Simulation summary

crystal; symmetry; case; functional; remark; result
gas-phase dissociative electron attachment e⁻ + AlH3(OMe2) → AlH3⁻ + Me2O; -; -; r²SCAN-D4//ωB97X-D3(BJ); not checked against measurements; minimum energy thermochemically required for the reaction at 0 K 0.44 eV
gas-phase oxidative addition NbCp(CO)3 + H2 → NbH2Cp(CO)3; -; -; ωB97X-D3(BJ); -; "H–H distance of the broken bond in the product 2.03 angstrom; bond order (Mayer) of the cleaved hydrogen–hydrogen bond in the reaction product 0.00; new Nb–H bond length in the product 1.79 angstrom; Hirshfeld charge of the niobium atom in the product 0.31 e"
atomic carbon adsorbed on the silicon-terminated (011) surface of IrSi; -; axes b < a < c, 1.3 C atoms/nm², most stable site; BEEF-vdW on rescaled rev-vdW-DF2 geometries; the same calculation in rev-vdW-DF2 missed its lab check on pure metals; E_ad for CH4(g) → C(ad) + 2 H2(g) (E_ad < 0 exothermic) 2.81 eV
Mg2TiIr5B2; P4/mbm, no. 127; DFT-r2SCAN optimised crystal structure; HSE06 + Boltzmann transport with a constant relaxation time; "the same calculation in r2SCAN missed its lab check on Hall coefficients for a constant mean free path; the mean Hall coefficient's sign depends on the scattering that is assumed; so anisotropic that a polycrystal's value can lie far from the mean"; "normal Hall coefficient at 295 K (low field along a, negative for n-type conduction) 4.57 ×10⁻¹⁰ m³/C; ordinary Hall resistivity per unit field ρ_H/B at 295 K for weak B along c (negative for electron-like conduction) -13.1 ×10⁻¹⁰ m³/C; direction-averaged initial slope dρ_H/dB of the ordinary Hall resistivity at 295 K (negative if electron-like) -1.32 ×10⁻¹⁰ m³/C"
rutile TiO2 with 2 Ga for Ti and 1 O vacancy in 16 formula units; -; lowest arrangement found, stress-free, space group Cm; DD-PBE0 on r²SCAN+rVV10 geometries; not checked against measurements; calculated electronic band gap 3.28 eV
gaseous TiHCl; -; name: chlorohydridotitanium; ωB97X-D3(BJ); -; "titanium–hydrogen distance 1.768 angstrom; titanium–chlorine distance 2.249 angstrom; angle between the Ti–Cl and Ti–H bonds 135 deg"
amorphous Al2O3 with a surface OH density of 7.2 nm⁻²; -; "surface Al atom (bonded to 4 O, and to C of the adsorbate; 1.5 Å below the adsorbate-free surface's top heavy atom) beside reacted InMe3 (split into C2H6In (on O) and CH3 (on Al)), areal coverage of 0.90 per square nanometer"; PBEsol ΔSCF on r²SCAN+rVV10 geometries; "its lab check passed, but had no case like this; one small patch, and a learned potential made the glass; the surface is metastable, as it has a lower form; other products may be lower"; XPS chemical shift of Al 2p3/2 from the substrate component -0.13 eV
gaseous AsH(iPr); -; name: hydrido(isopropyl)arsenic; binary-encounter-Bethe (BEB) theory on Hartree-Fock orbitals with an ωB97M-V threshold; not checked against measurements; "electron-impact total ionization cross section (TICS) at 70 eV 12.5 Å²; electron-impact total ionization cross section (TICS) at 100 eV 11.9 Å²; electron-impact total ionization cross section (TICS) at 200 eV 9.12 Å²; electron-impact total ionization cross section (TICS) at 500 eV 5.20 Å²; electron-impact total ionization cross section (TICS) at 1000 eV 3.12 Å²"
p-OSG (SiCOH) with 2 CH3 per 3 Si (cell composition Si27C18O45H54); -; reaction Si-O + HCl → Si-Cl + H-O of one molecule with one Si-O bond, for one representative 1.62 Å Si–O bond, attacked Si coordinated by 3 O and 1 C, leaving O by 2 Si, Si–O–Si angle 150°; rev-vdW-DF2 on r²SCAN+rVV10 geometries; "the same calculation in r2SCAN+rVV10 missed its lab check on reaction energies; the glass is a bond-switching model"; reaction energy relative to the gas-phase molecule and the pristine glass (negative = exothermic) 0.46 eV
MgAl2O4 spinel; Fd-3m; interstitial H; DFT-r2SCAN; -; d_NN(H–O) at q = +1 0.99 angstrom
Ge vacancy near the interface of coherently strained Si0.5Ge0.5 on a Si(001) substrate; -; 7.8 angstroms inside the Si0.5Ge0.5 from interface 1, at a site with 2 Ge and 2 Si bonds; DFT-r2SCAN; "one site in one model; a nearby site is lower; a lower state of another sort isn't counted; the same calculation in HSE06 missed its lab check"; defect effective U parameter centered on charge state -1 0.12 eV
glassy Ga2O3; -; "Ga atom (bonded to 5 O; 3.31 Å from the defect) at interstitial H (charge +1; as a hydroxyl; nearest metals Ga at 2.4 Å, Ga at 2.5 Å, Ga at 3.0 Å, Ga at 3.3 Å and Ga at 3.4 Å)"; DFT-r2SCAN; "not checked against measurements; a learned potential made the glass; without the cell's charged background, about 0.2 eV higher per unit of positive charge; with the core hole its sign may differ"; "initial-state gallium 1s core-electron binding energy minus its mean value in the film without defects -0.14 eV; ΔE_B(Ga 1s, initial state) with respect to the same site in the defect-free cell 0.06 eV"